Simulation summary

compound; symmetry; system; method; net spin magnetic moment per cell [μB]; largest atomic spin magnetic moment [μB]
CaGaAlS4; C2/c; Sn dopant on a Ga site, 1-in-6 replacement; mBEEF; 0.999; 0.254